Computed values

Compound & Space group & Case & Functional & Remark & Result \\
\hline
NiCo$_{2}$Ge$_{2}$ & P$\bar{6}$m2 & - & HSE06 & not the ground state & density of states within about 0.2 eV of the Fermi level 0.257 states/eV per atom; spin polarisation near the Fermi level -5.87 %; largest spin moment on one atom 1.696 μB \\
Nb5In & P4/mmm & (101) surface, 9.6 Å film & TASK & - & density of states within about 0.2 eV of the Fermi level 0.657 states/eV per atom \\
Sc$_{6}$BiSe$_{3}$ & P2$_{1}$/m & (0 1 0) face, 7.7 Å thick layer & r2SCAN & - & density of states within about 0.2 eV of the Fermi level 0.975 states/eV per atom \\
AuInSn & F-43m & (110) surface, 11.7 Å film & PBEsol+D3(BJ) & - & density of states within about 0.2 eV of the Fermi level 0.449 states/eV per atom \\
Zr$_{4}$CoPd & P4/mcc & (1 0 1) face, 8.2 Å thick layer & LDA & - & density of states within about 0.2 eV of the Fermi level 1.167 states/eV per atom \\
Mg$_{3}$RhAl$_{3}$Si$_{2}$ & P$\bar{6}$2m & (10$\bar{1}$0) face, 5.8 Å thick layer & r2SCAN+SOC & - & density of states within about 0.2 eV of the Fermi level 0.497 states/eV per atom \\
Zr3Al2O & P4132 & (001) surface, 7.3 Å film & r2SCAN & - & density of states within about 0.2 eV of the Fermi level 0.623 states/eV per atom \\
Zr8NO2 & - & (10-10) film, about 12 Å thick (on the ordered crystal's own axes) & vdW-DF & - & density of states within about 0.2 eV of the Fermi level 0.946 states/eV per atom \\
MnCo$_{2}$Se$_{6}$ & C2/m & nanosheet, 1-layer & r2SCAN+rVV10 & - & density of states within about 0.2 eV of the Fermi level 0.381 states/eV per atom; spin polarisation near the Fermi level 11.84 %; largest spin moment on one atom 3.105 μB \\
CrRu$_{3}$ & Pmmn & - & PBEsol & - & density of states within about 0.2 eV of the Fermi level 0.988 states/eV per atom \\
L12 NbRu$_{3}$ & - & - & SOGGA & - & density of states within about 0.2 eV of the Fermi level 1.092 states/eV per atom; mean Fermi velocity 4.857 10⁵ m/s \\
Sc2Co2Zn & Immm & (100) surface, 9.8 Å film & PBEsol & - & density of states within about 0.2 eV of the Fermi level 0.742 states/eV per atom \\
BaCaPt & P4/nmm & - & WC & doubtful & density of states within about 0.2 eV of the Fermi level 0.520 states/eV per atom \\
HfAsP & P4/nmm & - & HISS & - & density of states within about 0.2 eV of the Fermi level 0.281 states/eV per atom \\
Pd$_{4}$Au$_{5}$ & - & slab cut parallel to the (100) plane, roughly 8 Å in thickness, a {110} face of the cubic parent, outermost gold substituted with silver & LDA & - & density of states within about 0.2 eV of the Fermi level 0.820 states/eV per atom \\
Au$_{5}$Ag$_{6}$Ga & - & slab cut parallel to the (001) plane, t$_{film}$ ≈ 12 Å, surface ∥ parent {110}_tet, Cd replacing the outermost Ag & HSEsol & - & density of states within about 0.2 eV of the Fermi level 0.255 states/eV per atom \\